Calculated properties

| crystal | space group | system | functional | remark | result |
|---|---|---|---|---|---|
| rutile germanium dioxide | - | diffusion of the Si_Ge-v_Ge complex, path: the lowest for long-range travel along one line, charge -4 | r2SCAN | a rival form or path lies close; not checked against measurements | migration volume (positive if pressure raises the barrier) 6.3 Å³; slope of the migration barrier with tensile biaxial strain in the (001) plane -171 meV/%; slope of the migration barrier with tensile strain under uniaxial stress along [100] -45 meV/% |
| HfO2, tetragonal, S.G. P42/nmc, 6.25% of cation sites occupied by Si | - | in-plane cell vectors of the polar phase's (111) plane scaled by 0% biaxial strain, own orientation of lowest energy, one special quasi-random Hf30Si2O64 cell | HSE06 on r2SCAN+rVV10 geometries | not checked against measurements; the tetragonal cell is distorted, and is tetragonal only on average | highest filled level relative to the polar Pca21 film's (aligned at the anions) -0.13 eV; lowest empty level relative to the polar Pca21 film's (aligned at the anions) 0.06 eV |
| NbNiGe | Pnma | r2SCAN-optimized geometry with lattice parameters b < a < c | r2SCAN + Boltzmann transport with a constant mean free path | this method missed its lab check; the bands' parts of the mean Hall coefficient nearly cancel, so unequal scattering could change even its sign; so anisotropic that a polycrystal's value can lie far from the mean | ordinary weak-field Hall coefficient at 295 K (negative if electron-like) (field along a) -0.378 ×10⁻¹⁰ m³/C; ordinary weak-field Hall coefficient at 295 K (negative if electron-like) (field along b) 1.35 ×10⁻¹⁰ m³/C; ordinary weak-field Hall coefficient at 295 K (negative if electron-like) (field along c) -2.12 ×10⁻¹⁰ m³/C; ordinary weak-field Hall coefficient at 295 K (negative if electron-like) (averaged over directions) -0.385 ×10⁻¹⁰ m³/C |
| ZrSiO4 | I41/amd | vacancy of Si, charge -3, spin 1/2, about Cs symmetry, nucleus: Zr with 8 O at 1.91 to 2.37 Å, 4.52 Å from the atom with the most spin | HSE06 | this charge is never the stable one | net spin on the atom (in its Voronoi cell) 0.002 electrons; net d spin on the atom (in its PAW sphere) 0.001 electrons |
| interstitial O in amorphous InGaZnO4 | - | at a site where it rests at charge 0 as a peroxide ion, with O bonded to Ga at 1.86 Å, Ga at 2.25 Å, and O bonded to Zn at 1.92 Å, Fermi level at the conduction band minimum, against ½O2 | HISS | a learned potential made the glass; not checked against measurements, and a related check on crystals missed; one site in one model; includes a lasting rearrangement of the glass | formation energy (charge 0) 0.95 eV; formation energy (charge -2) -2.46 eV |
| the reaction SiH2F* → SiH2* + F* on Ir(211) | - | - | harmonic transition-state theory on rev-vdW-DF2 | this method missed its lab check on barriers; a pose with a barely broken bond is lower | log10 of the forward rate constant in s⁻¹ (200 °C) 3.9; log10 of the forward rate constant in s⁻¹ (300 °C) 5.4; log10 of the forward rate constant in s⁻¹ (400 °C) 6.5 |
| gaseous RhCp(CNMe)⁺ | - | doublet, cation of: (cyclopentadienyl)(methyl isocyanide)rhodium | ωB97X-D3(BJ) | - | zero-point energy 3.620 eV |
| a-MoO3 with 4.1 OH/nm² (Mo native oxide model) | - | reaction C6H11O* + H* → C6H12O at a full inhibitor layer of 3-hexyne (bound by hexyne + H* → C6H11*; 2.7 per nm²), cell footprint 1.46 nm² | HSE06-D3(BJ)//r2SCAN+rVV10 | r2SCAN+rVV10 missed its lab check on layers' densities and losses; one patch of a glass that a learned potential made; the reference surface relaxed to a lower form | activation barrier 1.33 eV; reaction energy (to the adsorbed products) 0.87 eV; reaction energy (to the separated products) 2.52 eV; desorption energy of the gaseous product 1.65 eV |
| nitrided SiO2 on Si(110) | - | Si atom (bonded to 4 O at 1.59 to 1.62 Å; 6.0 Å into the amorphous SiO2 from the interface) in a stack | HSE06 | one small model of the interface | intrinsic-atomic-orbital (IAO) charge of Si (ground state) 1.85 e |
| polar orthorhombic (Pca21) ZrO2 with Al on 6.25% of the cation sites and compensating vacancies on 1.56% of the O sites | - | stress-free, one quasi-random Zr30Al2O63 cell | LDA | not checked against measurements | Hill bulk modulus 203 GPa; Hill shear modulus 81 GPa |
| single gas-phase pair of neutral H and N atoms | - | lowest-lying state found, measured from the free-atom dissociation limit | scalar-relativistic r2SCAN | not checked against measurements | interaction energy (0.25 Å apart) 140.1 eV; interaction energy (0.3 Å apart) 94.63 eV; interaction energy (0.35 Å apart) 64.51 eV; interaction energy (0.4 Å apart) 43.97 eV; interaction energy (0.45 Å apart) 29.70 eV; interaction energy (0.5 Å apart) 19.66 eV |
| zincblende indium arsenide | F-43m | Li_i center, q = +1, n_def = 1 × 10²⁰ cm⁻³, no scattering by free carriers | HSE06 (partly with r2SCAN force constants) + T-matrix and Boltzmann transport | the same calculation in r2SCAN missed its lab check on dopants that give free carriers; the defect's scattering is probably a little low | mean phonon-defect scattering rate (0.5 THz) 0.018 ns⁻¹; mean phonon-defect scattering rate (1 THz) 0.57 ns⁻¹; mean phonon-defect scattering rate (1.5 THz) 11 ns⁻¹; mean phonon-defect scattering rate (2 THz) 42 ns⁻¹ |